We ran LAK with a full core hole on r2SCAN geometries on an O atom (neighbours Ga at 1.92 Å (which has 4 O), Zn at 1.94 Å (4 O), Ga at 1.98 Å (5 O), In at 2.63 Å (5 O); 3.35 Å from the defect) at an O vacancy (charge 0; the missing O was bonded to 2 In and 1 Ga; nearest metals Ga at 1.4 Å, In at 1.8 Å, In at 2.3 Å, Zn at 2.7 Å and Zn at 3.4 Å) in amorphous In-Ga-Zn oxide (In:Ga:Zn = 4:2:3) (1 eV broadening, energy scale calibrated to ZnO's measured peak) (remark: such values missed their lab check; a learned potential made the glass) and found that its oxygen K-edge photoabsorption onset (defined by σ reaching 0.25 Mb) is 532.27 eV, its O K-edge XAS centroid (528–548 eV) is 538.56 eV, its energy of the 1st of 2 peaks in the oxygen K-edge X-ray absorption spectrum is 534.7 eV and its O K-edge photoabsorption peak location (no. 2 of 2) is 538.3 eV.
When an O atom (neighbours In at 2.19 Å (which has 5 O), In at 2.21 Å (5 O), In at 2.23 Å (6 O), In at 2.34 Å (5 O)) in a-In-Zn-O (cation ratio In:Zn = 5:1) (defect-free, quenched sample 4, 1 eV broadening, energy scale calibrated to ZnO's measured peak) is calculated with r2SCAN with half a core hole (remark: such values missed their lab check; a learned potential made the glass), the oxygen K-edge photoabsorption onset (defined by σ reaching 0.25 Mb) is 531.08 eV, the O K-edge XAS centroid (528–548 eV) is 538.13 eV, the energy of the 1st of 3 peaks in the oxygen K-edge X-ray absorption spectrum is 532.8 eV, the O K-edge photoabsorption peak location (no. 2 of 3) is 536.9 eV and the O K-edge photoabsorption peak location (no. 3 of 3) is 540.5 eV.
We ran r2SCAN with half a core hole on an O atom (neighbours Ga at 1.83 Å (which has 4 O), In at 2.10 Å (5 O), In at 2.26 Å (5 O)) in a-In-Ga-O (cation ratio In:Ga = 1:2) (defect-free, quenched sample 4, 1 eV broadening, energy scale calibrated to ZnO's measured peak) (remark: such values missed their lab check; a learned potential made the glass) and found that its oxygen K-edge photoabsorption onset (defined by σ reaching 0.25 Mb) is 532.23 eV, its O K-edge XAS centroid (528–548 eV) is 538.25 eV, its energy of the 1st of 3 peaks in the oxygen K-edge X-ray absorption spectrum is 534.0 eV, its O K-edge photoabsorption peak location (no. 2 of 3) is 536.0 eV and its O K-edge photoabsorption peak location (no. 3 of 3) is 544.3 eV.
We ran r2SCAN with half a core hole on an O atom (neighbours Ga at 1.86 Å (which has 5 O), Zn at 1.89 Å (5 O), Zn at 1.90 Å (4 O); 3.94 Å from the defect) at an O vacancy (charge +2; the missing O was bonded to 3 In and 1 Zn; nearest metals Zn at 2.0 Å, In at 2.2 Å, In at 2.6 Å, Zn at 2.8 Å and In at 3.2 Å) in amorphous In-Ga-Zn oxide (In:Ga:Zn = 2:1:2) (1 eV broadening, energy scale calibrated to ZnO's measured peak) (remark: such values missed their lab check; a learned potential made the glass) and found that its oxygen K-edge photoabsorption onset (defined by σ reaching 0.25 Mb) is 532.37 eV, its O K-edge XAS centroid (528–548 eV) is 539.30 eV, its energy of the 1st of 6 peaks in the oxygen K-edge X-ray absorption spectrum is 534.7 eV, its O K-edge photoabsorption peak location (no. 2 of 6) is 536.5 eV, its O K-edge photoabsorption peak location (no. 3 of 6) is 538.8 eV and its position of the 4th of 6 absorption peaks at the O K edge is 541.1 eV.
When an O atom (neighbours Zn at 1.96 Å (which has 4 O), Zn at 1.98 Å (4 O), Zn at 2.06 Å (5 O), In at 2.23 Å (6 O)) in a-In-Zn-O (cation ratio In:Zn = 1:5) (defect-free, quenched sample 3, 1 eV broadening, energy scale calibrated to ZnO's measured peak) is calculated with LAK with a full core hole on r2SCAN geometries (remark: such values missed their lab check; a learned potential made the glass), the oxygen K-edge photoabsorption onset (defined by σ reaching 0.25 Mb) is 531.79 eV, the O K-edge XAS centroid (528–548 eV) is 538.23 eV, the energy of the 1st of 2 peaks in the oxygen K-edge X-ray absorption spectrum is 534.4 eV and the O K-edge photoabsorption peak location (no. 2 of 2) is 536.5 eV.
When an O atom (neighbours Ga at 1.79 Å (which has 4 O), In at 2.09 Å (6 O); 3.47 Å from the defect) at an O vacancy (charge +2; the missing O was bonded to 1 In, 1 Ga and 1 Zn; nearest metals In at 2.8 Å, Zn at 2.9 Å, Ga at 3.1 Å, In at 3.3 Å and Ga at 3.5 Å) in amorphous In-Ga-Zn-O (In:Ga:Zn = 2:3:1) (1 eV broadening, energy scale calibrated to ZnO's measured peak) is calculated with r2SCAN with half a core hole (remark: such values missed their lab check; a learned potential made the glass; includes a lasting rearrangement of the glass), the oxygen K-edge photoabsorption onset (defined by σ reaching 0.25 Mb) is 531.24 eV, the O K-edge XAS centroid (528–548 eV) is 538.54 eV, the energy of the 1st of 3 peaks in the oxygen K-edge X-ray absorption spectrum is 534.7 eV, the O K-edge photoabsorption peak location (no. 2 of 3) is 540.0 eV and the O K-edge photoabsorption peak location (no. 3 of 3) is 546.4 eV.
We ran r2SCAN with half a core hole on an O atom (of a hydroxyl; neighbours In at 2.13 Å (which has 4 O), In at 2.39 Å (6 O), In at 2.57 Å (6 O); H at 0.968 Å; 0.97 Å from the defect) at interstitial H (charge +1; as a hydroxyl; nearest metals In at 2.6 Å, In at 2.8 Å, In at 2.8 Å, In at 3.0 Å and Ga at 3.1 Å) in amorphous In-Ga-Zn oxide (In:Ga:Zn = 2:1:1) (1 eV broadening, energy scale calibrated to ZnO's measured peak) (remark: such values missed their lab check; a learned potential made the glass) and found that its oxygen K-edge photoabsorption onset (defined by σ reaching 0.25 Mb) is 533.10 eV, its O K-edge XAS centroid (528–548 eV) is 539.41 eV, its energy of the 1st of 3 peaks in the oxygen K-edge X-ray absorption spectrum is 535.7 eV, its O K-edge photoabsorption peak location (no. 2 of 3) is 537.5 eV and its O K-edge photoabsorption peak location (no. 3 of 3) is 541.2 eV.
We ran r2SCAN with a full core hole on an O atom (neighbours Zn at 1.90 Å (which has 4 O), Zn at 2.01 Å (5 O), In at 2.10 Å (5 O)) in a-In-Zn-O (cation ratio In:Zn = 1:2) (defect-free, quenched sample 1, 1 eV broadening, energy scale calibrated to ZnO's measured peak) (remark: such values missed their lab check; a learned potential made the glass) and found that its oxygen K-edge photoabsorption onset (defined by σ reaching 0.25 Mb) is 531.37 eV, its O K-edge XAS centroid (528–548 eV) is 538.78 eV, its energy of the 1st of 4 peaks in the oxygen K-edge X-ray absorption spectrum is 533.3 eV, its O K-edge photoabsorption peak location (no. 2 of 4) is 537.7 eV, its O K-edge photoabsorption peak location (no. 3 of 4) is 540.1 eV and its position of the 4th of 4 absorption peaks at the O K edge is 544.2 eV.